DFT results

* the reaction Rh(C2H4)2(Cp)* → Rh(C2H4)2* + (Cp)* on Rh(111) precovered with 1.9 (Cp) per nm², 1.57 nm² cell: RPBE//rev-vdW-DF2 (remark: only an estimate, as no saddle converged; the reactant is unbound in this method, so this means little) activation energy from the adsorbed reactant 0.78 eV
* the reaction Zr(N(CH3)2)2(Cp)* → Zr(N(CH3)2)2* + (Cp)* on Al-terminated D023-ZrAl3(110): RPBE//rev-vdW-DF2 (remark: the saddle has no imaginary mode on a rigid slab) activation energy from the adsorbed reactant 2.28 eV
* the reaction Hf(N(CH3)2)Cp(NH)* → Hf(N(CH3)2)CpN* + H* on Hf/N-terminated HfN(100): RPBE//rev-vdW-DF2 (remark: the barrier may be too low, as DFT didn't follow the whole path) activation energy from the adsorbed reactant 1.61 eV
* the reaction HI* → H* + I* on Ir(111) precovered with 7.8 CO per nm², 1.03 nm² cell: r2SCAN+rVV10//rev-vdW-DF2 (remark: the same calculation in rev-vdW-DF2 missed its lab check on clean surfaces' barriers; the layer rearranges into a higher form than its reference, and a lower one may exist; an adsorbed state may be short-lived; the saddle is mainly another motion than the bond's breaking) activation energy from the adsorbed reactant 0.03 eV
* formation of 2 carbon adatoms from surface-bound C2 on the Al-terminated (100) facet of NiAl: optB88-vdW//rev-vdW-DF2 (remark: the same calculation in rev-vdW-DF2 missed its lab check; the saddle has no imaginary mode on a rigid slab) activation energy from the adsorbed reactant 2.14 eV
* reaction MoCp2Cl2* → Mo(cyclo[CCHCHCHCH])CpCl2* + H* on Mo(110) precovered with 6.8 Cl per nm², surface cell area 1.75 nm²: r2SCAN+rVV10//rev-vdW-DF2 (remark: the same calculation in rev-vdW-DF2 missed its lab check on clean surfaces' barriers; an adsorbed state may be short-lived) activation energy from the adsorbed reactant 0.72 eV
* reaction Ru(acac)3* → Ru(CH₃C(O)CHC(CH₂)O)(acac)2* + H* on Ru(0001) precovered with 23.9 B per nm², 1.59 nm² cell, acac: acetylacetonate: rev-vdW-DF2 (remark: this method missed its lab check on clean surfaces' barriers; the surface itself rearranges; the layer rearranges into a lower form than its reference; the search may have missed a lower arrangement of the layer) activation energy from the adsorbed reactant 1.21 eV, apparent activation barrier, referenced to the gas-phase reactant -0.72 eV, change in apparent activation energy relative to the clean surface, both measured from the gas phase 2.35 eV
* H transfer from adsorbed CH₃CCH₂ to the Si/Ti-terminated C54-TiSi₂(131) surface (unit cell with a < b < c) to give CH₃CCH* and H*: rev-vdW-DF2 (remark: this method missed its lab check) activation energy from the adsorbed reactant 0.42 eV
* reaction Ta(CH3OH)N* → TaN* + CH3OH* on N-terminated ε-TaN(10-11): RPBE//rev-vdW-DF2 activation energy from the adsorbed reactant 0.88 eV
* CF₂CCHC(CF₂)O* → CFCCHC(CF₂)O* + F* on Al/Cu-terminated θ-CuAl₂(101): rev-vdW-DF2 (remark: this method missed its lab check) activation energy from the adsorbed reactant 0.41 eV
* SiF₂(ads) → SiF(ads) + F(ads) on tetragonal MoSi₂(110) (Mo/Si termination): RPBE//rev-vdW-DF2 activation energy from the adsorbed reactant 1.00 eV, apparent activation barrier, referenced to the gas-phase reactant -0.68 eV
* the reaction SiH3N(CH3)2* → N(CH3)2* + SiH3* on Si-terminated CoSi2(111) precovered with 2.7 Me-amd per nm², 1.49 nm² cell, Me-amd: N,N'-dimethylacetamidinate: optB88-vdW//rev-vdW-DF2 (remark: the same calculation in rev-vdW-DF2 missed its lab check on clean surfaces' barriers; an adsorbed state may be short-lived; the layer has a lower arrangement that the search missed; the layer rearranges into a higher form than its reference, and a lower one may exist; only an estimate, as no saddle converged) activation energy from the adsorbed reactant 1.22 eV
* Ru(C₂H₄)Cl₃(ads) → RuCl₃(ads) + C₂H₄(ads) on mixed-terminated (Al/Ru) RuAl(110): r2SCAN+rVV10//rev-vdW-DF2 (remark: the same calculation in rev-vdW-DF2 missed its lab check; the slab's lower magnetic state isn't used; the top lies below the separated reactants or products) activation energy from the adsorbed reactant 0.11 eV
* SiH₃SiHSiH₃* decomposition to SiH₃SiH* and SiH₃* over the Si-terminated (210) facet of HfSi (lattice parameters ordered b < c < a): rev-vdW-DF2 (remark: this method missed its lab check) activation energy from the adsorbed reactant 0.47 eV
* the reaction Ni(tmeda)Cl2* → Ni(CH3N(CH2)CH2CH2N(CH3)CH3)Cl2* + H* on Ni/Si-terminated NiSi(111) precovered with 2.6 N(CH3)2 per nm², 1.54 nm² cell, tmeda: tetramethylethylenediamine: rev-vdW-DF2 (remark: this method missed its lab check on clean surfaces' barriers; an adsorbed state may be short-lived; the barrier may be too low, as DFT didn't follow the whole path) activation energy from the adsorbed reactant 1.20 eV